* Ca4GeN4 [No. 14], electron transport: r2SCAN + spin-orbit coupling maximum power factor per unit relaxation time (PF/τ) at 300 K 2.5 ×10¹⁰ W/(m K² s), maximum power factor per unit relaxation time (PF/τ) at 600 K 6.5 ×10¹⁰ W/(m K² s), maximum power factor per unit relaxation time (PF/τ) at 900 K 11 ×10¹⁰ W/(m K² s)
* InAlSb2 [No. 115]: r2SCAN+rVV10 and r2SCAN Frohlich coupling strength for holes 0.127, Eb (hole polaron) 3.3 meV, polaron mass for holes 0.28 m_e, average longitudinal optical (LO) phonon energy 26 meV